Calculated properties

## UO₃ [Pm-3m], element: O, face: (1 1 0)
r2SCAN meta-GGA results
O vacancy formation energy E_vac at the surface: 2.18 eV

## SrV4O8 [C2/m], element: O, face: (1 1 -2)
r²SCAN+U results
O vacancy formation energy E_vac at the surface: 3.95 eV